| crystal | space group | theory | remark | relative energy vs. Pmc21 ordering [meV atom⁻¹] |
|---|---|---|---|---|
| tin lead germanide SnPbGe$_2$ | Cm, no. 8 | BEEF-vdW | doubtful: it includes the strain energy of another functional's geometry | 3.874 |